DFT results

[SCAN] TaPd7 (C2/m): computed band gap = 0.00 eV
[r2SCAN+SOC] HfZr6In (#38), [001] axis strained uniaxially by +1.6%: computed band gap = 0.00 eV
[HSE06 hybrid DFT] Heusler TiCo2Al (Fm-3m) (remark: doubtful): computed band gap = 0.00 eV
[optB86b-vdW] Fe2Pt (#164), under 5 GPa pressure: computed band gap = 0.00 eV
[HSE06 hybrid DFT] BeP2 (#14), under biaxial strain of -0.5% in the (010) plane: computed band gap = 1.72 eV
[DFT-LDA] W3Ag2Ni (#123), same cell size and shape as W3Ir2Ni: computed band gap = 0.00 eV
[r2SCAN0] GaAl2Sb3 (#156): computed band gap = 1.92 eV
[DFT (PBEsol)] Cr2Co3Sn2 (#160), under biaxial strain of -1% in the (0001) plane: computed band gap = 0.00 eV
[HSE06 hybrid DFT] NiAs-type IrSn, under biaxial strain of +0.75% in the (11-20) plane: computed band gap = 0.00 eV
[HSE06 hybrid DFT] rutile-type CuF2 (#136) (remark: not the ground state): computed band gap = 3.90 eV
[DD-r2SCANH+SOC] cubic Hf3N4 (I-43d), -1.5% biaxial strain in the (110) plane: computed band gap = 1.81 eV [experiment: unstrained Hf3N4 (cubic Th3P4 type, I-43d): band gap 1.8 eV (nearly direct; spectroscopy combined with theory, soft X-ray spectroscopy)]
[HISS+SOC] Ba3ZnAlSn2 (#44): computed band gap = 0.00 eV
[B1WC] ScIn2GaN4 (Cmmm): computed band gap = 1.92 eV
[r2SCAN meta-GGA] WNi8 (I4/mmm), -2.4% uniaxial strain along [100]: computed band gap = 0.00 eV
[HSE06 hybrid DFT] TaNbAl6 (#123): computed band gap = 0.00 eV
[HISS] Ta4ReTe10 (Cm), -2% biaxial strain in the (001) plane: computed band gap = 0.00 eV
[LAK] MoRh (#65), same cell size and shape as NbRh: computed band gap = 0.00 eV [experiment: unstrained MoRh (phase not stated): band gap 0 eV (a metal, no gap)]
[HSE06 hybrid DFT] Pb2ZnHgTe4 (#10), under 4.5 GPa pressure: computed band gap = 0.00 eV
[r2SCAN0] CH4N2S (Pmc21), at 4 GPa: computed band gap = 5.18 eV
[optB88-vdW] V3Pb (#63): computed band gap = 0.00 eV [experiment: V3Pb (A15, Pm-3n): band gap 0 eV (a metal, no gap)]
[HSE06 hybrid DFT] HfW4Si3C8 (#156), biaxially strained by +3% in the (0001) plane, cell otherwise fixed: computed band gap = 0.00 eV
[HSE12s] RbYBiH (#160), same cell size and shape as RbInBiH: computed band gap = 2.04 eV
[HSE06 hybrid DFT] MgCdZn4Se6 (#156), [1-100] axis strained uniaxially by -2.25%: computed band gap = 1.91 eV
[HSE06 hybrid DFT] ScOs2Ge2 (I4/mmm): computed band gap = 0.00 eV